Calculated properties

Calculations on the ligand transfer O* + Hhfac → O-H* + hfac*, which hands hfac to a top Sn atom (originally bonded to 5 O) on clean rutile SnO2(110) surface (1.29 nm² surface cell) with transition-state theory on HSE06-D3(BJ)//r2SCAN+rVV10 (remark: not checked against measurements; a lower path may exist; sensitive to the slab's thickness) yield a common logarithm of the elementary-step rate constant in s⁻¹ at 150 °C, referenced to the adsorbed state of 11.6, a common logarithm of the elementary-step rate constant in s⁻¹ at 250 °C, referenced to the adsorbed state of 11.9 and a common logarithm of the elementary-step rate constant in s⁻¹ at 350 °C, referenced to the adsorbed state of 12.1.

Calculations on Ge2H6 adsorbed on a-Si3N4 slab terminated by NH2 (4.3 nm⁻²) and NH (4.3 nm⁻²) (1.16 nm² supercell) with transition-state theory on optB88-vdW//r2SCAN+rVV10 (remark: not checked against measurements; one patch of a glass that a learned potential made; the slab has a lower form) yield an Arrhenius E_des for intact molecular desorption at 250 °C of 0.44 eV, a log10[k_des,mol (s⁻¹)] at 150 °C of 10.7, a log10[k_des,mol (s⁻¹)] at 250 °C of 11.7, a log10[k_des,mol (s⁻¹)] at 350 °C of 12.4 and a log10[k_des,mol (s⁻¹)] at 450 °C of 12.9.

With RPBE + defect scattering theory, we obtain for Ti on Ru's site in Ru (space group P63/mmc) an average residual resistivity per at.% over crystal directions, dilute limit of 3.81 μΩ cm per at.%.

Calculations on ZnO (P63mc) at a doping level of 1.2×10²¹ cm⁻³ (2.78% substitution of Zn by Ga) (neutral dopants on a regular lattice, r2SCAN cell of the dopant-free crystal, SOC off) with TASK on r2SCAN geometries (remark: the same calculation in HSE06 missed its lab check) yield a calculated bandgap shift upon doping, measured between the host-like band edges of -0.108 eV.

Calculations on Al adatom on a free-standing 1H-WSe2 monolayer with a nearest-neighbour Se divacancy in the top layer (adatom site after deposition from below) with r2SCAN+rVV10 yield a Bader charge of Al of 0.90 e, a Hirshfeld atomic spin moment, Al of 0.01 μB, a net magnetic moment (spin) of 1 μB and a shortest Al–Se interatomic distance of 2.67 angstrom.

Calculations on the step from cyclo[CH(O)CH2CHCHCHCH]* and O* (initial state) to cyclo[CH(O)CHCHCHCHCH]* and OH* (final state) on the Rh(111) facet with RPBE//rev-vdW-DF2 (remark: a lower path, on which other bonds change too, may exist) yield a barrier height from the separately adsorbed reactants of 1.36 eV.

Calculations on a vacancy next to an interstitial fluorine atom in Si (charge 0, spin 1/2, about Cs symmetry, nucleus: Si with 4 Si at 2.35 to 2.36 Å, 5.82 Å from the atom with the most spin) with PBEsol on HSE06 geometries (remark: the isotropic part lacks core polarization) yield an isotropic HFCC of ²⁹Si of -23.4 MHz and an anisotropic ²⁹Si hyperfine constant b (A∥ = a + 2b) of -1.69 MHz.

With HSE06 on r2SCAN+rVV10 geometries, we obtain for orthorhombic Pca2_1 Hf0.5Zr0.5O2 with Y and Gd on 3.12% and 3.12% of the cation sites and compensating V_O on 1.56% of the O sites (stress-free, one Hf15Zr15YGdO63 SQS, homogeneous ferroelectric reversal along the tetragonal-mediated path) (remark: not checked against measurements) a polarisation switching barrier of 47.5 meV per formula unit.

Calculations on substitutional Cl at the O site in amorphous InGaZnO4 quenched at 3 K/ps (in place of an O atom that had three Ga nearest neighbors at 1.89, 1.89 and 1.92 Å) with HSE06 (relaxed in HSE06) (remark: a learned potential made the glass; not checked against measurements; one site in one model; includes a lasting rearrangement of the glass) yield a reaction energy ΔE for V_O (charge 0) + ½Cl2 → filled site (charge +1) with EF at the conduction band minimum (negative if favourable) of -2.02 eV and a reaction energy ΔE for V_O (charge +2) + ½Cl2 → filled site (charge +1) with EF at the conduction band minimum (negative if favourable) of -0.52 eV.

Calculations on the reaction Cu(iPr-amd)* → Cu* + iPr-amd* on Al-terminated θ-CuAl2(001) precovered with 21.9 Cu per nm² (1.83 nm² cell, iPr-amd: N,N'-diisopropylacetamidinate) with RPBE//rev-vdW-DF2 (remark: the surface itself rearranges; the layer rearranges into a lower form than its reference; the saddle has no imaginary mode on a rigid slab; counts from the reactant's rearranged layer; the layer is metastable) yield an activation energy (Ea) relative to the adsorbed reactant state of 0.27 eV.

With r2SCAN+rVV10, we obtain for Pb-substituted polar orthorhombic ZrO2 with Pb on 6.25% of cation sites and 3.12% of the O sites vacant to compensate it (σ = 0, Zr30Pb2O62 SQS (one configuration), homogeneous P reversal through Pbcm, O anions traversing the metal planes) (remark: this method missed its lab check; real films switch at far lower fields) an Ec,int from the path's maximum slope, forward direction of 13.0 MV/cm and an intrinsic coercive field for backward switching, from the steepest slope of the energy path of 13.0 MV/cm.

With PBEsol on HSE06 geometries, we obtain for an O vacancy (charge 0; 1.6 Å into the amorphous In3GaZn2O8 from the interface; nearest its centre are Zn at 1.9 Å, In at 2.2 Å and In at 2.2 Å) in a stack of amorphous HfO2 on an amorphous In3GaZn2O8 substrate (remark: atoms' shifts narrowly missed their lab check; one small model of the interface) a Ga 2p ΔBE due to the defect (initial state, single atom, r = 3.1 Å from the defect centre) of 0.26 eV, an O 1s ΔBE due to the defect (initial state, single atom, r = 3.3 Å from the defect centre) of 0.06 eV, a mean initial-state O 1s core-level shift (CLS) in binding energy due to the defect for 2 atoms at 3.4 Å from its centre of 0.02 eV and a Hf 4f ΔBE due to the defect (initial state, single atom, r = 3.7 Å from the defect centre) of 0.17 eV.

With transition-state theory on optB88-vdW//r2SCAN+rVV10, we obtain for MoCl5 adsorbed on a full inhibitor layer of butylphosphonic acid (bound by BuPO3H2 → PC4H10O3* + ½ H2; 5.6 per nm²) on bare TiN(100) (1.78 nm² cell, gas at 10 Pa) (remark: not checked against measurements; the adsorbed precursor is ionized, so this holds only at about one per cell; with estimated vibrations) a log10(θ) at adsorption-desorption equilibrium for the intact molecule, 400 °C, reactions ignored of -4.8.

Calculations on Bi solute atom at an Al lattice site, coherent TB on (111), in Al (space group Fm-3m) (relative to the bulk site) with PBEsol on rescaled r2SCAN geometries (VASP) (remark: not checked against measurements) yield a segregation energy in a hexagonally stacked layer 0.0 Å from the fault centre of -0.126 eV and an E_site at d = 2.3 Å from the fault center (cubic layer) of -0.030 eV.

With r²SCAN, we obtain for Al at the Cu/TaN coincidence phase boundary, (111) plane of Cu against the Ta-terminated (0001) plane of WC-type TaN (most stable site, solute coverage 1 atom per 0.66 nm², 4:3 coincidence cell, 30° rotation, TaN strained -0.6% and -0.6%) (remark: an idealized interface, with no sites tried inside the TaN) a nearest Cu neighbor distance of the Al solute of 2.37 angstrom, a nearest Ta neighbor distance of the Al solute of 2.86 angstrom and a V_Vor(Al solute) of 12.5 Å3.

Calculations on the reaction 2 Rh(CH2CHCH2)3(g) + 9 AlH3(N(CH3)3)(g) → Rh2Al9(s) + 9 N(CH3)3(g) + 9 C2H4(g) + 21/2 H2(g) with RPBE//rev-vdW-DF2 (remark: this method missed its lab check, putting depositions too far uphill) yield a ΔE_elec of reaction of -8.42 eV, a free energy change of the reaction at 200 °C, 1 bar of each gas of -19.96 eV, a free energy change of the reaction at 300 °C, 1 bar of each gas of -22.27 eV and a free energy change of the reaction at 400 °C, 1 bar of each gas of -24.57 eV.

Calculations on the electron-induced loss of a singly charged sulfur cation from gas-phase ZrS2 leaving neutral ZrS and 2 free electrons with r2SCAN-D4//ωB97X-D3(BJ) (remark: not checked against measurements; a ground state's spin is unsure) yield a thermochemical reaction threshold ΔE(0 K) of 15.58 eV.

Calculations on a surface Al atom (bonded to 6 Ru and 4 Al, and to Al of the adsorbate; 0.1 Å below the adsorbate-free surface's top heavy atom) beside intact adsorbed AlMe3 on clean (110) surface of RuAl (adsorbate coverage of 1.00 per nm²) with r2SCAN ΔSCF on r2SCAN+rVV10 geometries (remark: its lab check passed, but had no case like this; its calibration, in a metal, may not carry over) yield an EB(Al 2p3/2) (EF = 0, calibrated to one experimental line) of 71.72 eV.

With transition-state theory on RPBE//r2SCAN+rVV10, we obtain for the etch step (*O)3SiF + H2O(g) → (*O)2SiF(OH) + *OH (H2O breaking the Si-O back bond) on amorphous SiO2 surface bearing 1.4 free OH groups per square nanometer (cleavage of the 1.66 Å bond of the Si initially coordinated by F at 1.58 Å and O at 1.62, 1.64 and 1.66 Å, cell area 1.45 nm²) (remark: r2SCAN+rVV10 missed its lab check on barriers; a higher saddle may lie on the way; one patch of a glass that a learned potential made; one site of one small amorphous model; the surface is metastable, as it has a lower form) a common logarithm of the rate in s⁻¹ per empty site for crossing the barrier from the gas at 1 Torr and 250 °C of -4.5 and a common logarithm of the rate in s⁻¹ per empty site for crossing the barrier from the gas at 1 Torr and 600 °C of -1.9.

With r2SCAN+rVV10, we obtain for wz-AlN with a cation-site La concentration of 16.7% ((0001) thin film, in-plane biaxial strain -1%, one Al40La8N48 quasirandom supercell, homogeneous ferroelectric switching along the path through the planar h-BN-like configuration) (remark: not checked against measurements) a polarisation switching barrier of 468.1 meV per formula unit, an energy difference between the reversed and initial states at fixed dopant positions of 11.2 meV per formula unit and a switched charge density along c divided by two (Ps) of 126.7 μC/cm2.

With r2SCAN+rVV10, we obtain for one N2 molecule in amorphous SiO2 containing one OH for every six silicon atoms (simulated as Si36O75H6) (at one supercell's bottleneck, ringed by 10 Si and 10 O atoms and centred 2.31 Å from the nearest atom of the empty host, with a closest N–O contact of 2.62 Å) (remark: not checked against measurements; the glass is a bond-switching model; the top is approximate, as no saddle converged) a permeation activation energy EP (maximum along the most favorable pathway through the glass, measured from the free gas) of 0.38 eV, an ETS − E_min for diffusion (TS: highest point of the easiest path through the glass, min: lowest-energy site) of 0.68 eV and a permeation-barrier zero-point correction ΔE_ZPE of 0.04 eV.

Calculations on a Ga atom (bonded to 4 O; 3.34 Å from the defect) at interstitial H (charge -1; as H on metal; nearest metals Ga at 1.6 Å, Zn at 2.6 Å, Zn at 2.9 Å, Zn at 3.0 Å and Zn at 3.0 Å) in amorphous oxide with a metal composition of In:Ga:Zn = 1:1:4 with r²SCAN (remark: such values missed their lab check; a learned potential made the glass; usually not the lowest form at this charge) yield a NQCC C_Q for Ga-71 of -8.8 MHz and an EFG asymmetry parameter η of 0.68.

With LAK on r2SCAN geometries, we obtain for an In atom (bonded to 6 O; 3.66 Å from the defect) at an O vacancy holding two H (charge +2; as one H on metal and a hydroxyl; the missing O was bonded to 2 In and 2 Ga; nearest metals Ga at 2.0 Å, In at 2.2 Å, Ga at 2.2 Å, In at 2.7 Å and Ga at 3.4 Å) in amorphous oxide of In and Ga in the atomic ratio 3:1 (remark: such values missed their lab check, which had only other elements; a learned potential made the glass) a ¹¹⁵In quadrupolar coupling constant C_Q of -86 MHz.

With r²SCAN, we obtain for Ge on Ga's site next to a vacancy of O in β-Ga2O3 (space group C2/m) (charge +1, on the O site with 3 Ga at 1.84 to 1.94 Å and the Ga site with 4 O at 1.84 to 1.87 Å, atom: O with 1 Ge at 1.84 Å and 2 Ga at 1.88 to 2.00 Å, 1.8 Å from the defect) a net Bader charge on O in the ground state of -1.28 e and a change in O Bader charge relative to the perfect crystal of 0.02 e.

With optB88-vdW on rescaled r2SCAN+rVV10 geometries, we obtain for (10-10) cleavage of B1 N1 (space group P63/mmc) (layered hexagonal phase, interplanar spacing of 1.44 Å at the cut, mixed B/N termination on both faces) (remark: not checked against measurements) a Griffith work of fracture after relaxation in a 1×1 in-plane cell (both fracture surfaces together) of 4.04 J m⁻², a rigid W_sep (both faces together, unrelaxed) of 11.93 J m⁻² and a maximum of the rigid traction-separation curve, estimated at the opening of the r2SCAN+rVV10 maximum of 90.3 GPa.

Calculations on SiCl2(CH3)2 adsorbed on W(110) with detailed balance with unit sticking on rev-vdW-DF2 (remark: this method missed its lab check on binding energies) yield a log10 k_des(200 °C) in s⁻¹ of 9.6, a log10 k_des(300 °C) in s⁻¹ of 10.7 and a log10 k_des(400 °C) in s⁻¹ of 11.4.

With HSE06 on r2SCAN geometries, we obtain for a Zn atom (bonded to 4 O; 3.72 Å from the defect) at interstitial H (charge -1; as a hydroxyl; nearest metals Zn at 2.4 Å, Zn at 2.5 Å, Zn at 2.6 Å, Ga at 2.6 Å and Zn at 3.0 Å) in amorphous oxide with a metal composition of In:Ga:Zn = 1:3:6 (remark: such values missed their lab check; a learned potential made the glass; metals trap two of the electrons, and in HSE06 such forms are almost never as stable as charge +1; includes a lasting rearrangement of the glass) a ⁶⁷Zn NMR quadrupolar coupling parameter C_Q of 23.3 MHz.

With ωB97X-D3(BJ), we obtain for gaseous Si(SiH3)Cl2⁻ (singlet, anion of: dichloro(silyl)silicon) a Si-Si internuclear distance of 2.370 angstrom, a silicon–chlorine distance (centre to ligand) of 2.204 angstrom, a Cl-Si-Cl angle (at the central atom) of 99 degrees and a Cl-Si-Si angle (at the central atom) of 92 degrees.

Calculations on Si on an inner site of N in free-standing monolayer WSi2N4 with HSE (remark: the same atoms are lower as another defect; such sites, shapes and spins missed their lab check) yield a M_tot (spin only, q = 0) of 1 μB and a M_tot (spin only, q = -1) of 0.0 μB.

Calculations on F on C's site next to N on C's site in 4H-SiC (space group P63mc) (4H polytype, charge -1, spin 1/2, on the hexagonal site of C and the quasi-cubic site of C, about C1 symmetry, nucleus: C with 4 Si at 1.85 to 1.92 Å, 3.68 Å from the atom with the most spin) with PBEsol on HSE06 geometries yield a ¹³C Fermi contact term a of 18.8 MHz, a b(¹³C) (where A∥ = a + 2b) of 1.92 MHz and a Voronoi atomic spin population ρ of 0.022 electrons.

With r²SCAN, we obtain for a Zn atom (bonded to 4 O; 3.13 Å from the defect) at interstitial H (charge -1; as H on metal; nearest metals In at 1.9 Å, In at 2.0 Å, Zn at 3.1 Å, Zn at 3.2 Å and In at 3.3 Å) in amorphous oxide with a metal composition of In:Ga:Zn = 2:1:2 (remark: such values missed their lab check; a learned potential made the glass; the structure isn't a minimum in HSE06; usually not the lowest form at this charge) a ⁶⁷Zn NMR quadrupolar coupling parameter C_Q of -20.6 MHz and an EFG asymmetry parameter η of 0.72.

Calculations on the first intermediate in the aqueous cleavage of the Hf-O bond of HfF3-OSi(OH)3 (a cluster model of a silicate of Hf) by H2O2 (keeping its O-O bond) (3 further explicit waters, etchant at 1 mol/L, a path on which the metal first binds the new group; at this point: with the bond whole and a new group other than water on the metal) with ωB97M-V/SMD//B3LYP-D4 yield a Hf-O WBO (bond to leaving group) of 0.74, an IAO partial charge of the central Hf of 1.86 e and an intrinsic atomic orbital (IAO) charge of the departing oxygen of -0.96 e.